DFT results

| Formula | Symmetry | Case | Method | Remark | Result |
|---|---|---|---|---|---|
| Rb2RuBr6 | Fm-3m | - | LAK | - | mean density of states in a window of roughly ±0.2 eV centred on EF 0.682 states/eV per atom; spin polarization P close to the Fermi level -100 %; maximum local spin moment 1.495 Bohr magnetons |
| rock-salt ZrC | Fm-3m | under biaxial strain of +3% in the (110) plane | LDA | - | mean density of states in a window of roughly ±0.2 eV centred on EF 0.156 states/eV per atom; mean carrier speed at the Fermi energy 5.465 10⁵ m/s; strain energy per atom 35.72 meV atom⁻¹; average of the two in-plane principal stresses (tension taken as positive) 14.49 GPa |
| La4AlGa3 | Cm | +2% biaxial strain parallel to (001), zero out-of-plane strain | HSE06 | - | mean density of states in a window of roughly ±0.2 eV centred on EF 0.641 states/eV per atom; strain energy per atom 7.988 meV atom⁻¹; average of the two in-plane principal stresses (tension taken as positive) 2.179 GPa |
| NbSn2S2Se4 | P3m1 | - | PBEsol | - | mean density of states in a window of roughly ±0.2 eV centred on EF 0.348 states/eV per atom |
| LaPtSn | P-6m2 | - | HSE06 | - | mean density of states in a window of roughly ±0.2 eV centred on EF 0.326 states/eV per atom; mean carrier speed at the Fermi energy 6.189 10⁵ m/s |
| NiGaO3 | P63/mmc | - | LDA | - | mean density of states in a window of roughly ±0.2 eV centred on EF 0.288 states/eV per atom; spin polarization P close to the Fermi level 80.04 %; maximum local spin moment 0.720 Bohr magnetons |
| YGaH6 | R-3m | +1% biaxial strain in the (0001) plane | r2SCAN | - | mean density of states in a window of roughly ±0.2 eV centred on EF 0.066 states/eV per atom; strain energy per atom 0.921 meV atom⁻¹; average of the two in-plane principal stresses (tension taken as positive) 1.690 GPa |
| Ca2Zn3 | Immm | - | PBEsol | - | mean density of states in a window of roughly ±0.2 eV centred on EF 0.579 states/eV per atom; shear modulus (VRH average) 25.87 GPa; polycrystalline Young's modulus (Hill) 65.22 GPa; Drude ħω_p (rms average over x, y and z) 4.819 eV; orientationally averaged ρλ figure of merit 13.12 10⁻¹⁶ Ω m²; Hill-averaged Poisson ratio 0.260 |
| TaWS2Se2 | P3m1 | +1% biaxial strain in the (0001) plane | LAK | - | mean density of states in a window of roughly ±0.2 eV centred on EF 0.411 states/eV per atom |
| LaScPt2 | Amm2 | lattice fixed to that of LaYPt2 | HSE06 | - | mean density of states in a window of roughly ±0.2 eV centred on EF 0.577 states/eV per atom; mean carrier speed at the Fermi energy 4.542 10⁵ m/s |
| Ba2TaSnO6 | P4/mmm | - | TASK | - | mean density of states in a window of roughly ±0.2 eV centred on EF 0.091 states/eV per atom |
| HfRuCoZn | F-43m | lattice fixed to that of HfRuCoAl | OFR2 | - | mean density of states in a window of roughly ±0.2 eV centred on EF 0.933 states/eV per atom; mean carrier speed at the Fermi energy 3.001 10⁵ m/s; maximum local spin moment 0.001 Bohr magnetons |
| NbTiMo2 | F-43m | lattice fixed to that of NbWMo2 | r2SCAN | - | mean density of states in a window of roughly ±0.2 eV centred on EF 1.061 states/eV per atom; mean carrier speed at the Fermi energy 5.248 10⁵ m/s; Drude ħω_p (rms average over x, y and z) 7.551 eV; orientationally averaged ρλ figure of merit 5.302 10⁻¹⁶ Ω m² |
| ZrTiCu4In2 | P4/mmm | - | AM05 | - | mean density of states in a window of roughly ±0.2 eV centred on EF 0.418 states/eV per atom |
| InB3P3Sb | R3m | - | SOGGA | - | mean density of states in a window of roughly ±0.2 eV centred on EF 0.198 states/eV per atom |
| NiSe2 | P-3m1 | - | rSCAN | - | mean density of states in a window of roughly ±0.2 eV centred on EF 0.439 states/eV per atom; mean carrier speed at the Fermi energy 4.978 10⁵ m/s |
| HfZr3Pd2 | P4mm | - | HSE06 | - | mean density of states in a window of roughly ±0.2 eV centred on EF 0.524 states/eV per atom; shear modulus (VRH average) 52.30 GPa; polycrystalline Young's modulus (Hill) 138.5 GPa; C11 223.7 GPa; C12 77.91 GPa; C13 110.0 GPa |
| TaAl | P213 | lattice fixed to that of TaSi | r2SCAN | - | mean density of states in a window of roughly ±0.2 eV centred on EF 0.692 states/eV per atom |
| Ni8Sn | I4/mmm | under biaxial strain of +3% in the (001) plane | PBEsol | - | mean density of states in a window of roughly ±0.2 eV centred on EF 1.487 states/eV per atom; spin polarization P close to the Fermi level -52.55 %; maximum local spin moment 0.399 Bohr magnetons; strain energy per atom 13.10 meV atom⁻¹; average of the two in-plane principal stresses (tension taken as positive) 5.710 GPa |
| MoCuNi2 | Pmm2 | - | PBEsol | - | mean density of states in a window of roughly ±0.2 eV centred on EF 1.005 states/eV per atom; mean carrier speed at the Fermi energy 2.700 10⁵ m/s; shear modulus (VRH average) 60.41 GPa; polycrystalline Young's modulus (Hill) 166.6 GPa; Drude ħω_p (rms average over x, y and z) 4.795 eV; orientationally averaged ρλ figure of merit 7.857 10⁻¹⁶ Ω m² |
| Ni2SnIn | P4/mmm | - | HSE12s | - | mean density of states in a window of roughly ±0.2 eV centred on EF 0.223 states/eV per atom; mean carrier speed at the Fermi energy 10.95 10⁵ m/s; shear modulus (VRH average) 42.40 GPa; polycrystalline Young's modulus (Hill) 115.0 GPa; C11 192.5 GPa; C12 95.62 GPa |
| Si3C | P-3m1 | +3% axial strain along [11-20] at fixed cross-section | HSE06 | - | mean density of states in a window of roughly ±0.2 eV centred on EF 0.100 states/eV per atom; strain energy per atom 7.836 meV atom⁻¹; uniaxial stress σ (positive in tension) 5.838 GPa |
| Ge2STe3 | Cm | lattice fixed to that of Si2STe3 | LDA | - | mean density of states in a window of roughly ±0.2 eV centred on EF 0.441 states/eV per atom |
| RhCo7 | Fm-3m | on the lattice of RhCu7 | HSE06 | doubtful: the run may have ended in a false, metastable or unconverged electronic or spin state | mean density of states in a window of roughly ±0.2 eV centred on EF 0.463 states/eV per atom; spin polarization P close to the Fermi level -56.05 %; maximum local spin moment 2.092 Bohr magnetons |
| Ta2NbMo3 | P4/mmm | - | LAK | - | mean density of states in a window of roughly ±0.2 eV centred on EF 0.768 states/eV per atom |
| Ga4NAs2P | R3m | - | MS-B86bl | - | mean density of states in a window of roughly ±0.2 eV centred on EF 0.070 states/eV per atom |
| SrYRu2Ge2 | P4mm | lattice fixed to that of SrCaRu2Ge2 | PBEsol | - | mean density of states in a window of roughly ±0.2 eV centred on EF 0.701 states/eV per atom; Drude ħω_p (rms average over x, y and z) 2.432 eV; ab-plane unscreened plasma frequency 2.421 eV; c-axis Drude plasma frequency 2.454 eV; orientationally averaged ρλ figure of merit 21.48 10⁻¹⁶ Ω m²; ρ0λ within the basal plane 21.51 10⁻¹⁶ Ω m² |
| In2Al2AsN3 | P3m1 | - | PBEsol | - | mean density of states in a window of roughly ±0.2 eV centred on EF 0.185 states/eV per atom |
| ScPdGaAl4 | P4/mmm | - | HSEsol+SOC | - | mean density of states in a window of roughly ±0.2 eV centred on EF 0.260 states/eV per atom |
| VCuAl2 | P4/mmm | lattice fixed to that of VPtAl2 | r2SCAN | - | mean density of states in a window of roughly ±0.2 eV centred on EF 0.388 states/eV per atom; mean carrier speed at the Fermi energy 3.972 10⁵ m/s; Drude ħω_p (rms average over x, y and z) 3.959 eV; ab-plane unscreened plasma frequency 3.834 eV; c-axis Drude plasma frequency 4.198 eV; orientationally averaged ρλ figure of merit 17.32 10⁻¹⁶ Ω m² |
| La2InGe | P4/mmm | - | v2-sregTM | - | mean density of states in a window of roughly ±0.2 eV centred on EF 0.700 states/eV per atom; mean carrier speed at the Fermi energy 3.607 10⁵ m/s |
| TiMoC | Cm | - | PBEsol | - | mean density of states in a window of roughly ±0.2 eV centred on EF 0.495 states/eV per atom; shear modulus (VRH average) 128.7 GPa; polycrystalline Young's modulus (Hill) 330.5 GPa; Hill-averaged Poisson ratio 0.284; longitudinal wave speed cL in a polycrystal 7.799 km/s; vt (polycrystal) 4.282 km/s |